First-principles data

| Compound | Case | Functional | Remark | Result |
|---|---|---|---|---|
| gadolinium-doped HfO2, monoclinic P21/c polymorph, 12.5% cation-site substitution, 3.12% of O sites vacant as compensation | lattice-matched to the polar phase's (001) plane under 0% biaxial strain, own minimum-energy orientation, cation disorder from a single Hf28Gd4O62 SQS | DFT-PBEsol | not checked against measurements | relative energy (polar Pca2_1 film = 0) -22.9 meV per formula unit |
| the aqueous cleavage of the Si-O bond of Si(OSiH3)(CH3)2-OSiH3 (a cluster model of a low-k organosilicate) by water (helped by NH3) | 3 further explicit waters, etchant at 1 mol/L, associative path | ωB97M-V/C-PCM//B3LYP-D4 | this method missed its lab check | largest free energy barrier at 25 °C measured from the reactants or any preceding minimum 92.4 kJ mol⁻¹; lg(k/s⁻¹) per bond from Eyring theory at 25 °C and c(etchant) = 1 mol/L -3.4 |
| Al-O bond cleavage in Al(OH)2(H2O)-OAl(OH)2(H2O) by (COOH)2(aq), with Al(OH)2(H2O)-OAl(OH)2(H2O) as a model cluster for Al2O3 | extra explicit waters: 3, etchant: 1 M, path: new group binds to the metal first | r2SCAN-D4/SMD//B3LYP-D4 | this method missed its lab check; includes the metal's uptake of water; the metal may hold too few waters; forms with a further bridge, which can be much lower, were left out | Gibbs free energy of association of the separated reactants into the reactant complex at 25 °C -60.2 kJ mol⁻¹; ΔG of TS1 for Al-O bond formation at 25 °C with respect to the separate reactants -24.0 kJ mol⁻¹; Gibbs free energy of the first intermediate (bond intact, new non-water ligand on the metal) relative to the separated reactants at 25 °C -66.4 kJ mol⁻¹; Gibbs free energy of TS2 (Al–O bond formation) relative to the separated reactants at 25 °C -40.8 kJ mol⁻¹ |
| clean m-HfO2(001) | F atom (in C5HF6O2; bonded to C, and to Hf of the surface) of reacted hexafluoroacetylacetone (enol) (split into C5HF6O2 (on Hf and O) and H (on O)), at a coverage of 0.95/nm² | r2SCAN on r2SCAN+rVV10 geometries | the surface is metastable, as it has a lower form; other products may be lower | ground-state Bader charge of F -0.68 e; final-state Bader charge of F, including the core-hole charge 0.02 e; ΔN_Bader of the adsorbate (core-hole state minus ground state, overestimates charge transfer) 0.14 |